Calculated properties

We ran r²SCAN on Cl on O's site in amorphous InGaZnO4 (at an O site originally bonded to Zn at 1.91 Å, In at 2.16 Å, In at 2.16 Å, In at 2.29 Å) (remark: a learned potential made the glass; not checked against measurements; one site in one model) and found that its energy of the oxygen vacancy filling reaction with half a molecule of Cl<sub>2</sub> (defect charge 0 unfilled and +1 filled, Fermi level at the conduction band minimum, negative if favoured) is -1.42 eV and its energy of the oxygen vacancy filling reaction with half a molecule of Cl<sub>2</sub> (defect charge +2 unfilled and +1 filled, Fermi level at the conduction band minimum, negative if favoured) is -1.94 eV.